Computed values

We ran r²SCAN on Pd2BaSi (Pnma) and found that its intraband plasma frequency is 1.76 eV, its root-mean-square Fermi velocity is 3.24 ×10⁵ m/s, its ρ_0 × λ is 55.5 ×10⁻¹⁶ Ω m², its lowest Drude plasma frequency is 1.42 eV, its largest principal value of ω_p is 2.29 eV and its ρλ product along the best axis is 34.8 ×10⁻¹⁶ Ω m². We ran r2SCAN+rVV10 on VSr2S4 (Pnn2) and found that its electron effective mass along b is 4.8 m₀, its effective electron mass in the a direction is 6.4 m₀ and its electron effective mass along c is 13 m₀. When AgMgAcP2 (P3m1) is calculated with r²SCAN, the formation enthalpy is -1.01 eV atom⁻¹. When Sn4AuIr2 (R-3m) is calculated with r²SCAN, the DOS at E_F with SOC is 0.37 per eV per atom. When AuPt2Ca3 (Cmmm) is calculated with r²SCAN, the imaginary part of the interband dielectric function at 0.5 eV is 17, the imaginary part of the interband dielectric function at 0.75 eV is 16, the imaginary part of the interband dielectric function at 1 eV is 21, the imaginary part of the interband dielectric function at 1.25 eV is 28, the imaginary part of the interband dielectric function at 1.5 eV is 35 and the imaginary part of the interband dielectric function at 2 eV is 14. We ran r²SCAN on ScAgBaS3 (P2_1/m) and found that its G is 28.2 GPa, its modulus of elasticity is 72.2 GPa, its Poisson's coefficient ν is 0.28, its mass density is 4.59 g/cc, its incompressibility K is 52.7 GPa and its universal anisotropy index A^U is 1.2. When Ba2Zn4AlSi3 (P-4m2) is calculated with r²SCAN, the intraband plasma frequency is 3.70 eV, the root-mean-square Fermi velocity is 6.86 ×10⁵ m/s, the ρ_0 × λ is 28.6 ×10⁻¹⁶ Ω m², the lowest Drude plasma frequency is 1.30 eV, the largest principal value of ω_p is 4.44 eV and the ρλ product along the best axis is 20.6 ×10⁻¹⁶ Ω m². When Li2YbGeO2S2 (C2) is calculated with r2SCAN + spin-orbit coupling, the energy separation of the spin-split valence bands is 14 meV, the CB spin splitting is 0.00 meV and the linear spin-splitting coefficient of the conduction band is 0.13 eV Å. When C9H14O5 (P2_1) is calculated with r2SCAN+rVV10 shifted to the HSE06 gap, the refractive index for 589 nm light polarised parallel to the b-axis is 1.56, the index of refraction at 589 nm for light polarized perpendicular to the ab-plane is 1.56 and the index of refraction along a at a wavelength of 589 nm is 1.59. When PtGd3 (Pnma) is calculated with r²SCAN, the shortest Gd–Pt distance is 2.87 angstrom. We ran r2SCAN+U+rVV10 on Cs3Cu2NpBr9 (P-3m1) and found that its calculated direct band gap is 0.37 eV. We ran r²SCAN on Sn2NiFeTa2 (I-42d) and found that its calculated direct band gap is 1.08 eV and its calculated SOC-corrected band gap is 0.62 eV. We ran r²SCAN on Ga4PdMg5 (P4/mmm) and found that its abs. cross section per particle volume (small sphere in water, 400–700 nm) is 14 μm²/μm³ and its abs. cross section per particle volume (small sphere in water, 700–1350 nm) is 0.82 μm²/μm³. We ran r²SCAN on ZnNiY (Pmma) and found that its number of electrons in occupied 4d states per Y atom is 2.4, its barycentre of the filled part of the Y 4d band referenced to the Fermi energy is -2.24 eV, its number of electrons in occupied 3d states per Ni atom is 9.0, its barycentre of the filled part of the Ni 3d band referenced to the Fermi energy is -1.90 eV, its number of electrons in occupied 3d states per Zn atom is 9.9 and its barycentre of the filled part of the Zn 3d band referenced to the Fermi energy is -7.24 eV. We ran r²SCAN on Ga4Rh2RuLa (R-3m) and found that its 11 component of the elastic stiffness tensor in Voigt notation is 240 GPa, its 12 component of the elastic stiffness tensor in Voigt notation is 104 GPa, its 13 component of the elastic stiffness tensor in Voigt notation is 78.5 GPa, its 33 component of the elastic stiffness tensor in Voigt notation is 160 GPa, its 44 component of the elastic stiffness tensor in Voigt notation is 68.0 GPa and its 14 component of the elastic stiffness tensor in Voigt notation is -27.4 GPa. When Cd3CeAs3 (Cmcm) is calculated with r2SCAN+rVV10, the CBM effective mass is 6.50 m₀.